Formula & Symmetry & Method & Direct optical absorption coefficient α at λ = 589 nm [per μm] & Photovoltaic efficiency limit of a 0.5 μm film from direct optical transitions [%] \\
\hline
cubic CsSnI₃ & Pm3̄m, No. 221 & r2SCAN+rVV10 shifted to the HSE06 gap & 27 & 13.8 \\
LiZrPtTl & F-43m & r2SCAN shifted to the HSE06 gap & 5.0 & 11.4 \\
Pd2Cm2O7 & Fd-3m & r2SCAN shifted to the HSE06 gap & 13 & 29.3 \\
RbSi & P4̄3n, No. 218 & r2SCAN shifted to the HSE06 gap & 3.6 & 23.7 \\
TiIrZnAl & F4̄3m, No. 216 & r2SCAN shifted to the HSE06 gap & 61 & 12.1 \\
double perovskite Ba₂TmRuO₆ & - & r2SCAN shifted to the HSE06 gap & 0.00 & 6.0 \\
ZnBe₃Te₄ & P4̄3m, No. 215 & r2SCAN shifted to the HSE06 gap + SOC & 0.00 & 5.3 \\
Rb2HgTe & Fm-3m & r2SCAN shifted to the HSE06 gap + SOC & 0.00 & 18.0 \\